DFT results

Task: estimate the SevenNet-l3i5 (machine-learned potential) result for NbZrC (P3m1) (remark: without LO-TO splitting).
Answer: top optical phonon 522 cm-1